Simulation summary

rutile IrO$_2$(110), 9.5 Å film
functional: DFT (PBE)
E$_{vac}$ − E$_F$: 5.80 eV

trigonal SiMoN$_2$ in P3m1
functional: DFT (PBE)
density of states within about 0.4 eV of the Fermi energy: 0.132 states/eV per atom

CdSb2 in Pna21, (100) surface, 11.3 Å film
functional: r2SCAN meta-GGA
surface energy γ: 0.26 J m-2

trigonal ordered GaSe$_{0.5}$S$_{0.5}$ in P3m1, two-dimensional (2D) nanosheet, 1 layer
functional: PBE+D3
remark: doubtful
ionization potential (IP): 6.18 eV